We ran GGA-PBEsol on CaAl2B2O7 [R32] and found that its computed smallest direct gap is 4.804 eV.

We ran mBJ on gallium monoxide (GaO) [I4/mmm] and found that its computed smallest direct gap is 3.228 eV.

We ran r2SCAN+D3(BJ) on NaLuTe2 [R-3m] and found that its computed smallest direct gap is 2.760 eV.

In experiments on unstrained GeSe2 (P21/c), the band gap is 2.5 eV (crystalline). We ran HSE on germanium diselenide (GeSe2) [I-42d] (-1.5% biaxial strain parallel to (110)) and found that its computed smallest direct gap is 2.806 eV.